Relaxed structures from a DFT study of the reaction O-H* + Mn(EtCp)2 → O-Mn(EtCp)* + EtCpH (first ligand exchange) on hydroxylated α-Al2O3(0001), with 15.3 bridging OH per nm²

They can include metastable forms and reference structures, such as a clean host or a free molecule. Learned potentials proposed many of the starting structures, and made any amorphous part.

A slab (Al49C7H29MnO84, net moment 1 μB), relaxed in r2SCAN+rVV10 with the first 35 atoms held:
170
Lattice="12.5758 0 0 -6.2879 10.891 0 0 0 25" pbc="T T F"
Al 0.001 0 6
Al 8.085 1.556 6
Al 3.594 3.112 6
Al -0.897 4.668 6
Al 7.187 6.224 6
Al 2.696 7.78 6
Al -1.796 9.335 6
O 11.002 0.59 6.137
O 1.299 1.069 6.137
O 3.871 1.453 6.137
O 6.511 2.146 6.137
O 9.383 2.625 6.137
O -0.621 3.009 6.137
O 2.019 3.702 6.137
O 4.892 4.181 6.137
O 7.464 4.565 6.137
O -2.472 5.258 6.137
O 0.401 5.737 6.137
O 2.972 6.121 6.137
O 5.612 6.814 6.137
O -4.091 7.293 6.137
O -1.519 7.677 6.137
O 1.121 8.369 6.137
O 3.994 8.848 6.137
O 6.565 9.233 6.137
O -3.37 9.925 6.137
O -0.498 10.404 6.137
O 2.074 10.789 6.137
Al 5.391 1.038 7.002
Al 0.899 2.594 7.002
Al 8.984 4.149 7.002
Al 4.492 5.705 7.002
Al 0.001 7.261 7.002
Al -4.491 8.817 7.002
Al 3.594 10.373 7.002
Al 2.695 0.517 7.281
Al 10.779 2.073 7.282
Al 6.291 3.63 7.28
Al 1.796 5.191 7.278
Al -2.694 6.744 7.279
Al 5.39 8.298 7.281
Al 0.9 9.854 7.282
O 4.271 0.07 8.286
O 6.786 0.561 8.281
O 9.599 0.933 8.28
O -0.216 1.619 8.285
O 2.295 2.114 8.284
O 5.104 2.49 8.284
O 7.87 3.174 8.283
O 10.386 3.666 8.282
O 0.613 4.039 8.279
O 3.379 4.729 8.273
O 5.894 5.223 8.279
O 8.703 5.597 8.279
O -1.12 6.292 8.272
O 1.399 6.785 8.273
O 4.214 7.158 8.271
O 6.974 7.842 8.281
O -3.094 8.341 8.277
O -0.288 8.717 8.275
O 2.481 9.403 8.278
O 4.993 9.893 8.278
O -4.777 10.269 8.282
Al 3.593 3.115 9.14
Al -0.902 4.673 9.146
Al 8.088 1.551 9.155
Al 7.196 6.219 9.152
Al 2.702 7.784 9.165
Al -1.798 9.335 9.156
Al 6.285 10.884 9.151
Al 5.386 1.039 9.616
Al 0.893 2.589 9.605
Al 8.986 4.143 9.617
Al 4.505 5.711 9.596
Al -0.005 7.276 9.606
Al -4.494 8.809 9.614
Al 3.586 10.363 9.618
O 0.194 5.619 10.422
O 2.989 6.345 10.417
O 1.304 8.267 10.448
O 8.357 0.123 10.464
O 11.184 0.469 10.474
O 1.103 0.962 10.478
O 3.853 1.687 10.475
O 6.689 2.037 10.473
O 9.202 2.516 10.475
O -0.603 3.214 10.494
O 2.196 3.608 10.472
O 4.702 4.082 10.473
O 7.467 4.783 10.467
O -2.28 5.13 10.471
O 5.809 6.692 10.462
O 8.311 7.182 10.47
O -1.524 7.905 10.457
O 3.8 8.738 10.472
O 6.557 9.442 10.465
O -3.192 9.812 10.471
O -0.694 10.304 10.472
Al 1.786 5.269 11.296
Al 2.682 0.511 11.376
Al 10.784 2.06 11.404
Al 6.295 3.629 11.394
Al -2.667 6.734 11.39
Al 5.369 8.267 11.392
Al 0.901 9.851 11.388
Al 8.063 1.573 11.729
Al 3.579 3.147 11.7
Al -0.887 4.668 11.727
Al 7.182 6.238 11.722
Al -1.819 9.365 11.736
Al 6.243 10.854 11.721
Al 2.623 7.762 11.78
O 1.538 6.603 12.54
O 4.213 7.287 12.544
O 4.036 0.015 12.623
O 6.927 0.452 12.601
O 9.603 1.099 12.573
O 2.37 2.075 12.611
O 5.089 2.664 12.579
O 7.66 3.096 12.633
O -1.998 3.539 12.617
O 0.7 4.301 12.648
O 3.186 4.678 12.635
O 6.046 5.11 12.609
H 3.935 5.307 12.642
O 8.726 5.761 12.573
O -1.276 6.2 12.603
H -0.472 6.756 12.632
O 6.767 7.751 12.628
O -2.925 8.215 12.624
H 7.518 8.365 12.644
O -0.275 8.896 12.553
O 2.258 9.317 12.637
O 5.12 9.736 12.608
O -4.769 10.443 12.558
H 4.798 0.619 12.657
O -0.451 1.455 12.678
H 1.084 3.412 12.679
H 8.405 3.72 12.658
H 3.027 9.91 12.655
H 0.395 1.905 12.76
H 7.279 0.158 13.444
H 6.426 4.834 13.447
H -2.508 7.923 13.439
H 9.773 1.327 13.486
H 2.717 1.822 13.472
H 5.248 2.929 13.485
H -1.656 3.298 13.48
H 8.875 6.025 13.481
H 4.353 7.427 13.48
H -0.022 8.971 13.471
H 5.475 9.451 13.453
H -4.559 10.574 13.482
Mn 1.842 5.412 14.028
H -1.714 5.134 14.823
H -0.225 3.093 15.205
H 2.442 7.729 15.459
H 4.108 5.583 15.647
C 2.151 6.694 15.581
H -0.085 6.812 15.642
C 3.025 5.56 15.655
C 0.812 6.214 15.71
H 10.07 3.875 15.79
C 2.203 4.389 15.828
C -1.682 4.593 15.772
C -0.339 3.892 15.95
C 0.845 4.808 15.857
H 2.544 3.37 15.956
H -1.853 5.309 16.578
H -0.315 3.388 16.923

A slab (Al49C7H29MnO84, net moment 1 μB), relaxed in r2SCAN+rVV10 with the first 35 atoms held:
170
Lattice="12.5758 0 0 -6.2879 10.891 0 0 0 25" pbc="T T F"
Al 0.001 0 6
Al 8.085 1.556 6
Al 3.594 3.112 6
Al -0.897 4.668 6
Al 7.187 6.224 6
Al 2.696 7.78 6
Al -1.796 9.335 6
O 11.002 0.59 6.137
O 1.299 1.069 6.137
O 3.871 1.453 6.137
O 6.511 2.146 6.137
O 9.383 2.625 6.137
O -0.621 3.009 6.137
O 2.019 3.702 6.137
O 4.892 4.181 6.137
O 7.464 4.565 6.137
O -2.472 5.258 6.137
O 0.401 5.737 6.137
O 2.972 6.121 6.137
O 5.612 6.814 6.137
O -4.091 7.293 6.137
O -1.519 7.677 6.137
O 1.121 8.369 6.137
O 3.994 8.848 6.137
O 6.565 9.233 6.137
O -3.37 9.925 6.137
O -0.498 10.404 6.137
O 2.074 10.789 6.137
Al 5.391 1.038 7.002
Al 0.899 2.594 7.002
Al 8.984 4.149 7.002
Al 4.492 5.705 7.002
Al 0.001 7.261 7.002
Al -4.491 8.817 7.002
Al 3.594 10.373 7.002
Al 2.695 0.517 7.281
Al 10.779 2.073 7.281
Al 6.291 3.63 7.28
Al 1.796 5.191 7.278
Al -2.694 6.744 7.279
Al 5.39 8.297 7.281
Al 0.9 9.854 7.282
O 4.271 0.071 8.285
O 6.786 0.561 8.28
O 9.599 0.933 8.28
O -0.216 1.619 8.285
O 2.295 2.114 8.283
O 5.104 2.49 8.284
O 7.87 3.174 8.283
O 10.386 3.666 8.281
O 0.612 4.039 8.278
O 3.379 4.729 8.273
O 5.894 5.223 8.279
O 8.703 5.597 8.28
O -1.12 6.292 8.272
O 1.399 6.786 8.274
O 4.214 7.158 8.272
O 6.974 7.842 8.281
O -3.094 8.341 8.277
O -0.288 8.717 8.275
O 2.481 9.403 8.279
O 4.993 9.893 8.278
O -4.777 10.269 8.282
Al 3.592 3.115 9.141
Al -0.902 4.673 9.145
Al 8.088 1.551 9.154
Al 7.195 6.219 9.153
Al 2.702 7.784 9.167
Al -1.798 9.336 9.155
Al 6.285 10.884 9.152
Al 5.386 1.041 9.615
Al 0.893 2.588 9.605
Al 8.986 4.143 9.617
Al 4.504 5.711 9.597
Al -0.005 7.275 9.605
Al -4.494 8.809 9.614
Al 3.586 10.362 9.618
O 0.196 5.617 10.419
O 2.988 6.345 10.419
O 8.357 0.124 10.464
O 11.183 0.469 10.475
O 1.103 0.962 10.478
O 3.854 1.687 10.475
O 6.69 2.038 10.473
O 9.203 2.518 10.476
O -0.604 3.213 10.493
O 2.197 3.607 10.47
O 4.702 4.082 10.473
O 7.468 4.783 10.467
O -2.28 5.128 10.471
O 5.809 6.692 10.463
O 8.312 7.182 10.471
O -1.522 7.907 10.457
O 1.302 8.266 10.452
O 3.799 8.737 10.473
O 6.556 9.441 10.465
O -3.192 9.812 10.47
O -0.693 10.307 10.47
Al 1.786 5.267 11.296
Al 2.682 0.512 11.376
Al 10.785 2.06 11.404
Al 6.295 3.63 11.394
Al -2.665 6.734 11.39
Al 5.368 8.266 11.392
Al 0.901 9.852 11.387
Al 8.063 1.574 11.728
Al 3.579 3.148 11.7
Al -0.887 4.668 11.724
Al 7.185 6.239 11.725
Al -1.82 9.366 11.733
Al 6.242 10.853 11.722
Al 2.619 7.76 11.784
O 1.537 6.598 12.547
O 4.211 7.287 12.545
O 4.037 0.015 12.622
O 6.93 0.452 12.605
O 9.603 1.101 12.573
O 2.37 2.075 12.609
O 5.09 2.663 12.579
O 7.659 3.096 12.633
O -1.987 3.54 12.634
O 0.7 4.295 12.639
O 3.181 4.676 12.635
O 6.047 5.111 12.61
H 3.926 5.31 12.645
O 8.73 5.76 12.572
O -1.27 6.204 12.587
H -0.469 6.765 12.615
O 6.767 7.751 12.629
O -2.924 8.216 12.625
H 7.518 8.365 12.646
O -0.277 8.899 12.559
O 2.258 9.318 12.638
O 5.119 9.736 12.608
O -4.768 10.444 12.559
H 4.796 0.622 12.656
O -0.451 1.454 12.678
H 1.083 3.406 12.669
H 8.403 3.722 12.661
H 3.03 9.908 12.654
H 0.397 1.9 12.765
H 7.3 0.162 13.442
H 6.424 4.834 13.448
H -2.511 7.924 13.442
H 9.767 1.339 13.485
H 2.715 1.822 13.471
H 5.25 2.927 13.485
H -1.597 3.272 13.47
H 8.893 6.013 13.482
H 4.353 7.426 13.481
H -0.054 9.063 13.474
H 5.473 9.451 13.453
H -4.557 10.573 13.482
Mn 1.822 5.401 14.034
H -1.807 5.313 14.885
H -0.604 7.501 14.938
H 2.216 7.755 15.442
C 3.036 5.663 15.627
H 4.109 5.803 15.591
C 2.038 6.695 15.578
C 2.351 4.416 15.833
C -1.785 5.921 15.791
C 0.752 6.087 15.754
H -2.7 6.521 15.824
C -0.556 6.819 15.795
H 2.801 3.437 15.928
C 0.966 4.695 15.901
H 0.186 3.95 15.981
H -1.799 5.263 16.662
H -0.572 7.454 16.689

A slab (Al49C7H29MnO84, net moment 5 μB), relaxed in r2SCAN+rVV10 with the first 35 atoms held:
170
Lattice="12.5758 0 0 -6.2879 10.891 0 0 0 25" pbc="T T F"
Al 0.001 0 6
Al 8.085 1.556 6
Al 3.594 3.112 6
Al -0.897 4.668 6
Al 7.187 6.224 6
Al 2.696 7.78 6
Al -1.796 9.335 6
O 11.002 0.59 6.137
O 1.299 1.069 6.137
O 3.871 1.453 6.137
O 6.511 2.146 6.137
O 9.383 2.625 6.137
O -0.621 3.009 6.137
O 2.019 3.702 6.137
O 4.892 4.181 6.137
O 7.464 4.565 6.137
O -2.472 5.258 6.137
O 0.401 5.737 6.137
O 2.972 6.121 6.137
O 5.612 6.814 6.137
O -4.091 7.293 6.137
O -1.519 7.677 6.137
O 1.121 8.369 6.137
O 3.994 8.848 6.137
O 6.565 9.233 6.137
O -3.37 9.925 6.137
O -0.498 10.404 6.137
O 2.074 10.788 6.137
Al 5.39 1.038 7.002
Al 0.899 2.594 7.002
Al 8.984 4.149 7.002
Al 4.492 5.705 7.002
Al 0.001 7.261 7.002
Al -4.49 8.817 7.002
Al 3.594 10.373 7.002
Al 2.696 0.521 7.28
Al 10.781 2.076 7.28
Al 6.287 3.631 7.282
Al 1.797 5.185 7.283
Al -2.692 6.742 7.28
Al 5.39 8.299 7.281
Al 0.898 9.854 7.28
O 4.275 0.064 8.278
O 6.789 0.559 8.275
O 9.598 0.933 8.279
O -0.218 1.621 8.279
O 2.297 2.113 8.272
O 5.105 2.49 8.278
O 7.867 3.179 8.283
O 10.38 3.672 8.278
O 0.612 4.044 8.274
O 3.378 4.737 8.285
O 5.891 5.231 8.283
O 8.698 5.6 8.279
O -1.114 6.288 8.281
O 1.401 6.781 8.279
O 4.211 7.158 8.286
O 6.966 7.843 8.286
O -3.093 8.338 8.277
O -0.283 8.711 8.275
O 2.482 9.401 8.282
O 4.992 9.895 8.279
O -4.775 10.266 8.276
Al 0.003 0.002 9.148
Al 8.085 1.553 9.147
Al 7.188 6.22 9.145
Al 2.696 7.778 9.148
Al -1.791 9.333 9.148
Al 3.589 3.109 9.161
Al -0.893 4.666 9.154
Al 5.38 1.039 9.608
Al 0.895 2.597 9.611
Al 8.983 4.15 9.609
Al 4.477 5.704 9.624
Al 0 7.252 9.614
Al -4.489 8.823 9.606
Al 3.592 10.376 9.611
O 2.199 3.585 10.448
O 8.358 0.12 10.461
O 11.186 0.477 10.469
O 1.112 0.963 10.46
O 3.872 1.68 10.462
O 6.696 2.029 10.461
O 9.194 2.518 10.464
O -0.629 3.232 10.46
O 4.715 4.079 10.465
O 7.458 4.793 10.469
O -2.292 5.149 10.464
O 0.216 5.627 10.472
O 2.971 6.361 10.481
O 5.778 6.697 10.511
O 8.298 7.189 10.459
O -1.519 7.902 10.459
O 1.302 8.266 10.457
O 3.812 8.751 10.479
O 6.568 9.46 10.459
O -3.185 9.814 10.463
O -0.686 10.301 10.46
Al 2.703 0.523 11.385
Al 10.78 2.075 11.385
Al 6.284 3.613 11.358
Al 1.81 5.162 11.434
Al -2.682 6.747 11.384
Al 5.405 8.322 11.375
Al 0.889 9.857 11.383
Al -0.011 0.04 11.72
Al 8.064 1.569 11.718
Al 3.549 3.156 11.746
Al -0.929 4.691 11.724
Al 7.192 6.262 11.712
Al 2.645 7.796 11.705
Al -1.821 9.359 11.72
O 6.93 0.451 12.604
H 4.822 0.601 12.647
O 9.603 1.088 12.562
O -0.427 1.552 12.624
O 2.437 1.974 12.594
O 5.119 2.68 12.565
O 7.675 3.102 12.615
O 10.504 3.556 12.597
H 8.459 3.68 12.616
O 0.579 4.198 12.582
O 3.117 4.631 12.599
O 8.718 5.777 12.566
O -1.325 6.216 12.624
O 1.515 6.686 12.603
H -0.559 6.816 12.643
O 6.768 7.773 12.617
O -2.947 8.228 12.602
O -0.28 8.886 12.563
O 2.266 9.328 12.619
O 5.172 9.788 12.632
H 2.994 9.973 12.626
O -4.767 10.428 12.566
O -2.216 10.876 12.624
H 0.314 2.182 12.653
O 6.131 5.106 12.694
O 4.181 7.431 12.689
H 7.519 8.391 12.652
H 7.301 0.173 13.444
H 2.798 1.717 13.446
H -1.691 3.29 13.438
H 6.705 4.705 13.361
H -2.559 7.95 13.435
H 4.186 8.074 13.407
H 5.649 9.506 13.419
H 9.785 1.322 13.472
H 5.294 2.877 13.487
H 0.8 4.429 13.485
H 8.892 6.039 13.47
H 1.799 6.464 13.495
H -0.115 9.131 13.472
H -4.585 10.7 13.465
Mn 4.333 5.572 13.758
H 1.964 3.217 14.903
H 3.992 1.75 15.184
H 2.561 1.048 15.944
C 2.518 3.218 15.851
H 5.476 3.593 15.905
C 3.404 4.426 15.909
C 4.821 4.454 15.87
C 2.958 5.767 15.925
C 5.249 5.813 15.887
H 6.271 6.162 15.94
C 4.089 6.625 15.915
C 3.256 1.891 15.983
H 1.923 6.085 15.976
H 4.07 7.704 15.988
H 1.762 3.285 16.642
H 3.798 1.831 16.929

A slab (Al49C7H29MnO84, net moment 5 μB), relaxed in r2SCAN+rVV10 with the first 35 atoms held:
170
Lattice="12.5758 0 0 -6.2879 10.891 0 0 0 25" pbc="T T F"
Al 0.001 0 6
Al 8.085 1.556 6
Al 3.594 3.112 6
Al -0.897 4.668 6
Al 7.187 6.224 6
Al 2.696 7.78 6
Al -1.796 9.335 6
O 11.002 0.59 6.137
O 1.299 1.069 6.137
O 3.871 1.453 6.137
O 6.511 2.146 6.137
O 9.383 2.625 6.137
O -0.621 3.009 6.137
O 2.019 3.702 6.137
O 4.892 4.181 6.137
O 7.464 4.565 6.137
O -2.472 5.258 6.137
O 0.401 5.737 6.137
O 2.972 6.121 6.137
O 5.612 6.814 6.137
O -4.091 7.293 6.137
O -1.519 7.677 6.137
O 1.121 8.369 6.137
O 3.994 8.848 6.137
O 6.565 9.233 6.137
O -3.37 9.925 6.137
O -0.498 10.404 6.137
O 2.074 10.788 6.137
Al 5.39 1.038 7.002
Al 0.899 2.594 7.002
Al 8.984 4.149 7.002
Al 4.492 5.705 7.002
Al 0.001 7.261 7.002
Al -4.49 8.817 7.002
Al 3.594 10.373 7.002
Al 2.695 0.517 7.281
Al 10.779 2.073 7.282
Al 6.291 3.63 7.28
Al 1.796 5.191 7.279
Al -2.694 6.743 7.281
Al 5.39 8.297 7.281
Al 0.899 9.854 7.282
O 4.271 0.069 8.285
O 6.786 0.56 8.279
O 9.598 0.933 8.279
O -0.216 1.62 8.283
O 2.295 2.115 8.283
O 5.104 2.488 8.281
O 7.87 3.175 8.282
O 10.386 3.667 8.282
O 0.613 4.041 8.28
O 3.378 4.731 8.274
O 5.894 5.224 8.277
O 8.703 5.597 8.28
O -1.118 6.291 8.276
O 1.399 6.784 8.276
O 4.213 7.157 8.274
O 6.974 7.842 8.281
O -3.093 8.34 8.278
O -0.288 8.716 8.276
O 2.481 9.403 8.278
O 4.993 9.892 8.277
O -4.776 10.269 8.281
Al 3.593 3.116 9.138
Al -0.9 4.671 9.149
Al 6.285 10.886 9.149
Al 8.087 1.551 9.154
Al 7.195 6.219 9.153
Al 2.7 7.784 9.166
Al -1.798 9.334 9.156
Al 5.384 1.039 9.614
Al 0.895 2.591 9.606
Al 8.986 4.144 9.617
Al 4.503 5.71 9.598
Al -0.004 7.274 9.609
Al -4.494 8.809 9.614
Al 3.585 10.363 9.617
O 0.201 5.621 10.439
O 2.988 6.348 10.43
O 8.356 0.123 10.463
O 11.182 0.468 10.469
O 1.102 0.962 10.476
O 3.851 1.684 10.472
O 6.689 2.036 10.471
O 9.201 2.517 10.473
O -0.608 3.214 10.488
O 2.195 3.612 10.473
O 4.707 4.077 10.461
O 7.468 4.783 10.466
O -2.279 5.131 10.473
O 5.807 6.692 10.463
O 8.311 7.181 10.47
O -1.523 7.904 10.461
O 1.303 8.269 10.45
O 3.8 8.739 10.473
O 6.557 9.441 10.464
O -3.194 9.812 10.472
O -0.695 10.304 10.47
Al 1.794 5.269 11.321
Al 2.679 0.512 11.382
Al 10.781 2.059 11.399
Al 6.296 3.627 11.394
Al -2.669 6.734 11.394
Al 5.372 8.268 11.39
Al 0.899 9.852 11.389
Al 8.061 1.573 11.728
Al 3.586 3.14 11.691
Al -0.892 4.665 11.728
Al 7.183 6.238 11.723
Al -1.822 9.368 11.735
Al 6.242 10.852 11.716
Al 2.629 7.772 11.777
O 4.035 0.016 12.623
O 6.926 0.451 12.601
O 9.601 1.097 12.57
O 2.364 2.082 12.601
O 5.093 2.658 12.576
O 7.66 3.096 12.629
H 1.08 3.385 12.641
O -2.002 3.538 12.624
O 3.216 4.67 12.616
O 6.041 5.111 12.602
H 3.976 5.285 12.613
O 8.726 5.759 12.571
O -1.275 6.197 12.612
O 1.549 6.624 12.575
H -0.49 6.779 12.619
O 4.215 7.293 12.555
O 6.767 7.751 12.628
O -2.928 8.216 12.621
O -0.28 8.895 12.559
O 2.259 9.323 12.635
O 5.121 9.737 12.608
O -4.774 10.449 12.566
H 4.791 0.627 12.662
O -0.456 1.455 12.665
H 0.393 1.902 12.735
H 8.406 3.719 12.656
O 0.682 4.271 12.65
H 7.518 8.366 12.65
H 3.023 9.923 12.654
H 7.285 0.166 13.445
H -2.524 7.935 13.445
H 9.768 1.333 13.482
H 2.684 1.866 13.483
H 5.213 2.947 13.482
H -1.634 3.288 13.474
H 6.392 4.841 13.454
H 8.884 6.012 13.48
H 4.383 7.482 13.479
H -0.056 9.04 13.477
H 5.488 9.461 13.45
H -4.584 10.618 13.488
Mn 1.832 5.455 14.12
H 0.47 2.225 14.897
H 2.615 0.868 15.202
H 3.933 2.824 15.558
C 1.032 2.25 15.839
C 3.248 3.631 15.785
H 1.186 0.086 15.886
C 1.853 3.504 15.941
H 4.612 5.386 15.931
C 1.837 0.96 15.967
C 3.611 4.98 15.979
C 1.338 4.796 16.236
C 2.437 5.716 16.271
H 0.32 5.016 16.53
H 0.269 2.264 16.625
H 2.389 6.749 16.588
H 2.348 0.911 16.93
